Compound & System & Method & Remark & Result \\
\hline
aminated monoclinic HfO2(001), with 3.8 bridging NH2 and 3.8 bridging OH per nm², after replacing 2.8 NH2 per nm² by Cl & periodic surface cell, 1.05 nm² in area & r2SCAN+rVV10 & a rebuilt layer, which a real surface needn't reach; the starting surface has a lower form & mean Bader charge of added Cl bonded to 1 Hf -0.69 e; mean bonded Cl-Hf interatomic distance, added Cl attached to 1 Hf 2.431 Å \\
initially bare β-Si3N4(10-10) surface after substitution of 3 F for each of 6.0 N atoms per nm² & periodic surface cell, 1.32 nm² in area & r2SCAN+rVV10 & a rebuilt layer, which a real surface needn't reach & mean Bader charge of added F bonded to 1 Si -0.86 e; mean bonded F-Si interatomic distance, added F attached to 1 Si 1.569 Å \\
AlN(0001) with every outermost Al singly capped (NH2:NH3 = 3:1), after adsorptive uptake of 6.0 HF nm⁻² & periodic surface cell, 1.00 nm² in area & r2SCAN+rVV10 & the polar slab has an unscreened field & mean Bader charge of added F bonded to 1 Al -0.90 e; mean bonded F-Al interatomic distance, added F attached to 1 Al 1.701 Å \\
a rearranged form of α-cristobalite SiO2(101) with NH2, after replacing 1.2 NH2 per nm² by Cl & 1.63 nm² cell & r2SCAN+rVV10 & the surface is metastable, as it has a lower form & mean Bader charge of added Cl bonded to 1 Si -0.80 e; mean bonded Cl-Si interatomic distance, added Cl attached to 1 Si 2.047 Å \\